| Formula | Space group | Case | Functional | Remark | Formation energy [eV atom⁻¹] |
|---|---|---|---|---|---|
| cubic RuPtAgAl | P-43m, cubic | - | PET-OMat-S (machine-learned potential) | - | -0.14 |
| tetragonal CdCuO2 | P4/mmm, tetragonal | - | DFT-LDA | doubtful: it includes the strain energy of another functional's geometry | -0.83 |
| monoclinic Y3Ni4Ge6 | P21/m, monoclinic | - | DFT (PBE) | - | -0.70 |
| SbNbBi2I2 | P-6m2 | - | PET-MAD-S 1.6 (machine-learned potential) | doubtful: it includes the strain energy of another functional's geometry | 0.17 |
| TiAlN2 | P3m1 | - | DFT-LDA | doubtful: it includes the strain energy of another functional's geometry | -1.61 |
| tetragonal NbRuAl2 | I-4m2, tetragonal | - | DFT (PBE) | doubtful: it includes the strain energy of another functional's geometry | -0.35 |
| tetragonal Sc2Ga2As3N | I4/mmm, tetragonal | - | DFT (PBEsol) | - | -0.66 |
| trigonal ordered Mg0.25Zn0.75Se | P3m1, trigonal | - | SevenNet-l3i5 (machine-learned potential) | - | -0.84 |
| tetragonal IrPtAl2 | P4/mmm, tetragonal | - | RPBE | doubtful: it includes the strain energy of another functional's geometry | -0.85 |
| cubic NiV2 | Fm-3m, cubic | - | DFT (PBE) | - | 0.46 |
| tetragonal Y2PdInSn4 | P4/mmm, tetragonal | - | LAK | doubtful: it includes the strain energy of another functional's geometry | -0.36 |
| hexagonal PtCu | P-6m2, hexagonal | - | PW91 | - | -0.14 |
| triclinic La3SiI5 | P-1, triclinic | - | DFT (PBEsol) | - | -1.46 |
| GaSbTe3 | - | sheet | DFT (PBE) | - | -0.12 |
| orthorhombic ordered GeTe0.5Se0.5 | Pmc21, orthorhombic | - | rVV10 | - | -0.15 |
| rhombohedral Fe2MnNi2 | R-3m, rhombohedral | - | DFT (PBEsol) | doubtful | 0.01 |